Simulation summary

Ti6Si8TeS (Imm2) | DFT (r2SCAN) | total magnetic moment per atom 0.00 μB/atom
titanium vanadium carbide TiVC2 (R-3m) | DFT (r2SCAN) | total magnetic moment per atom 0.00 μB/atom